We ran r²SCAN+rVV10 on the reaction O-[C3H9Si]* + TaCl5 → O-TaCl4* + [C3H9Si]Cl at a full inhibitor layer of (dimethylamino)trimethylsilane (bound by SiMe3(NMe2) + H* → SiC3H9* + C2H7N; 2.8 per nm²), less one molecule per cell, on amorphous SiO₂ surface with an OH density of 4.1 nm⁻² (1.45 nm² of surface per supercell) (remark: one patch of a glass that a learned potential made; the slab has a lower form) and found that its dTS(Si–Cl), reacting atoms is 3.60 Å, its dTS(Ta–O), reacting atoms is 2.08 Å, its dTS(Si–O), reacting atoms is 2.88 Å and its dTS(Ta–Cl), reacting atoms is 2.37 Å.